DFT results

| Formula | Space group | Case | Theory | Remark | Result |
|---|---|---|---|---|---|
| SiC | P63mc | cleavage on the (10-11) plane, 4H polytype, cut between atomic planes 0.48 Å apart, with Si outermost on one side and C on the other | r2SCAN+rVV10 on r2SCAN geometries | not checked against measurements; may depend on the slab's thickness | Griffith work of fracture after relaxation in a 1×1 in-plane cell (both fracture surfaces together) 7.13 J m⁻²; unrelaxed work of separation (both surfaces combined) 8.71 J m⁻² |
| Ir | Fm-3m | brittle cleavage parallel to the (211) crystallographic plane, split where the atomic layer spacing is 0.78 Å | r2SCAN+rVV10 on r2SCAN geometries | not checked against measurements | Griffith work of fracture after relaxation in a 1×1 in-plane cell (both fracture surfaces together) 6.90 J m⁻²; unrelaxed work of separation (both surfaces combined) 7.26 J m⁻²; ideal cleavage strength (rigid separation, estimated at the opening where the r2SCAN stress peaks) 43.8 GPa |
| Pt | Fm-3m | decohesion at a (111) layer of ruthenium atoms substituting for platinum, Ru coverage 3.72 atoms nm⁻² or 1 per 4 primitive 1×1 cells, no net cell charge, cleavage through a 2.27 Å interlayer gap | r²SCAN | not checked against measurements; a lower, probably false magnetic state was set aside | ideal work of separation to form two relaxed surfaces 3.71 J m⁻² |
| Cu | Fm-3m | decohesion at a (111) layer of nickel atoms substituting for copper, Ni coverage 4.52 atoms nm⁻² or 1 per 4 primitive 1×1 cells, no net cell charge, cleavage through a 2.06 Å interlayer gap | r2SCAN+rVV10 on r2SCAN geometries | not checked against measurements | ideal work of separation to form two relaxed surfaces 3.92 J m⁻² |
| ZrB2 | P6/mmm | cleavage on the (0001) plane, AlB2-type structure, cut between atomic planes 1.78 Å apart, with Zr outermost on one side and B on the other | RPBE on rescaled r2SCAN geometries | not checked against measurements | Griffith work of fracture after relaxation in a 1×1 in-plane cell (both fracture surfaces together) 7.35 J m⁻²; unrelaxed work of separation (both surfaces combined) 7.53 J m⁻²; ideal cleavage strength (rigid separation, estimated at the opening where the r2SCAN stress peaks) 44.2 GPa |
| Co | P6_3/mmc | brittle cleavage parallel to the (10-10) crystallographic plane, split where the atomic layer spacing is 1.42 Å | r2SCAN on rescaled PBEsol geometries | not checked against measurements | Griffith work of fracture after relaxation in a 1×1 in-plane cell (both fracture surfaces together) 4.72 J m⁻²; unrelaxed work of separation (both surfaces combined) 4.80 J m⁻²; critical cleavage stress σ_c for rigid separation, estimated at the PBEsol peak-stress opening 32.0 GPa |
| TaN | Fm-3m | brittle cleavage parallel to the (100) crystallographic plane, both surfaces Ta–N terminated, initial interplanar distance 2.20 Å at the cleavage plane | RPBE on rescaled r2SCAN geometries | not checked against measurements; may be of another magnetic state; in r2SCAN the structure is unstable, or nearly so, even before it's strained; may depend on the slab's thickness | Griffith work of fracture after relaxation in a 1×1 in-plane cell (both fracture surfaces together) 1.456 J m⁻² |
| Ru | Fm-3m | brittle cleavage parallel to the (100) crystallographic plane, split where the atomic layer spacing is 1.89 Å | r²SCAN | not checked against measurements; r2SCAN probably overstates the clean faces' magnetism | Griffith work of fracture after relaxation in a 1×1 in-plane cell (both fracture surfaces together) 6.50 J m⁻²; unrelaxed work of separation (both surfaces combined) 6.77 J m⁻²; critical cleavage stress σ_c for rigid separation 43.5 GPa; opening displacement at peak traction 0.6 angstrom; ideal work of separation per severed bond (no relaxation) 0.76 eV |
| Rh | Fm-3m | cleavage through a sheet of Si on Rh sites in the (111) plane, 4.0 Si per nm² or 1 per 4 primitive cells of the plane, neutral cell, cut between atomic planes 2.19 Å apart | RPBE on rescaled r2SCAN geometries | not checked against measurements | ideal work of separation to form two relaxed surfaces 3.41 J m⁻² |
| C | Fd-3m | cleavage on the (110) plane, with a stepped cut in a cell of 2.52 × 7.12 Å | r2SCAN+rVV10 on r2SCAN geometries | not checked against measurements | ideal work of separation to form two relaxed surfaces in the most favorable configuration found with r2SCAN 10.57 J m⁻² |
| HfO2 | P2_1/c | brittle cleavage parallel to the (-111) crystallographic plane, monoclinic baddeleyite phase, a < b < c, β = 100°, cleaved between atomic layers 0.67 Å apart, both surfaces O-terminated | HSE06 on r2SCAN geometries | not checked against measurements | Griffith work of fracture after relaxation in a 1×1 in-plane cell (both fracture surfaces together) 2.30 J m⁻² |
| Al | Fm-3m | cleavage through a sheet of Te on Al sites in the (111) plane, 3.63 Te per nm² or 1 per 4 primitive cells of the plane, neutral cell, cut between atomic planes 2.30 Å apart | r2SCAN+rVV10 on r2SCAN geometries | not checked against measurements; the guests' form in the crystal is probably only metastable | ideal work of separation to form two relaxed surfaces 0.731 J m⁻² |
| Be | P6_3/mmc | brittle cleavage parallel to the (11-20) crystallographic plane, split where the atomic layer spacing is 1.13 Å | r2SCAN+rVV10 on r2SCAN geometries | not checked against measurements | Griffith work of fracture after relaxation in a 1×1 in-plane cell (both fracture surfaces together) 4.73 J m⁻²; unrelaxed work of separation (both surfaces combined) 4.86 J m⁻²; ideal cleavage strength (rigid separation, estimated at the opening where the r2SCAN stress peaks) 35.5 GPa |
| Al2O3 | R-3c | brittle cleavage parallel to the (10-10) crystallographic plane, corundum prototype, both fracture faces ending in O planes originally 1.15 Å apart | r²SCAN | not checked against measurements; may depend on the slab's thickness | Griffith work of fracture after relaxation in a 1×1 in-plane cell (both fracture surfaces together) 4.93 J m⁻² |
| PbTe | Fm-3m | brittle cleavage parallel to the (100) crystallographic plane, both surfaces Pb–Te terminated, initial interplanar distance 3.27 Å at the cleavage plane | r²SCAN | not checked against measurements | Griffith work of fracture after relaxation in a 1×1 in-plane cell (both fracture surfaces together) 0.443 J m⁻²; unrelaxed work of separation (both surfaces combined) 0.546 J m⁻²; critical cleavage stress σ_c for rigid separation 3.93 GPa; opening displacement at peak traction 0.45 angstrom; ideal work of separation per severed bond (no relaxation) 0.36 eV |
| fcc Al(111) / ≈10 Å melt-quenched a-TaN / fcc Al(111) | - | lowest-energy pick from 3 small samples, bottom up, close-packed rows parallel, leads twinned with respect to each other | RPBE | the same calculation in r2SCAN missed its lab check; a learned potential made the glass; the film is partly ordered; the parted faces rebuild | W_sep (relaxed) at the weakest rigid cut 1.21 J m⁻² |
| MoP | P-6m2 | brittle cleavage parallel to the (0001) crystallographic plane, WC-type, stepped cleavage, 3.24 × 5.60 Å surface cell | r²SCAN | not checked against measurements | ideal work of separation to form two relaxed surfaces in the most favorable configuration found with r2SCAN 5.10 J m⁻² |
| the L12 Al3Sc(111) / about 5 Å of melt-quenched TaN / L12 Al3Sc(111) junction | - | the lowest in energy of 3 small samples, listed from the bottom up, close-packed rows parallel, the two leads aligned | r²SCAN | this method missed its lab check; a learned potential made the glass; the film has reacted with the leads; the parted faces rebuild | W_sep (relaxed) at the weakest rigid cut 2.34 J m⁻² |
| MgO | Fm-3m | cleavage on the (110) plane, cut between atomic planes 1.48 Å apart, with Mg and O outermost on both sides | HSE06 on r2SCAN geometries | not checked against measurements | Griffith work of fracture after relaxation in a 1×1 in-plane cell (both fracture surfaces together) 4.80 J m⁻² |
| LiF | Fm-3m | brittle cleavage parallel to the (110) crystallographic plane, stepped cut, 3.99 × 5.64 Å cell | r2SCAN+rVV10 on r2SCAN geometries | not checked against measurements | ideal work of separation to form two relaxed surfaces in the most favorable configuration found with r2SCAN 1.694 J m⁻² |
| Au | Fm-3m | decohesion at a (111) layer of tin atoms substituting for gold, Sn coverage 3.39 atoms nm⁻² or 1 per 4 primitive 1×1 cells, no net cell charge, cleavage through a 2.38 Å interlayer gap | RPBE on rescaled r2SCAN geometries | not checked against measurements | ideal work of separation to form two relaxed surfaces 0.785 J m⁻² |
| NiAl | Pm-3m | brittle cleavage parallel to the (111) crystallographic plane, stepped cut, 4.05 × 7.01 Å cell | r2SCAN+rVV10 on r2SCAN geometries | not checked against measurements | ideal work of separation to form two relaxed surfaces in the most favorable configuration found with r2SCAN 4.77 J m⁻² |
| PbS | Fm-3m | cleavage on the (100) plane, cut between atomic planes 2.99 Å apart, with Pb and S outermost on both sides | PBEsol on rescaled r2SCAN geometries | not checked against measurements; may depend on the slab's thickness | Griffith work of fracture after relaxation in a 1×1 in-plane cell (both fracture surfaces together) 0.532 J m⁻² |
| Pd2Al3 | P-3m1 | brittle cleavage parallel to the (0001) crystallographic plane, D513 structure, cut between atomic planes 1.50 Å apart, with Al outermost on both sides | r2SCAN+rVV10 on r2SCAN geometries | not checked against measurements | Griffith work of fracture after relaxation in a 1×1 in-plane cell (both fracture surfaces together) 3.56 J m⁻²; unrelaxed work of separation (both surfaces combined) 3.69 J m⁻²; ideal cleavage strength (rigid separation, estimated at the opening where the r2SCAN stress peaks) 22.1 GPa |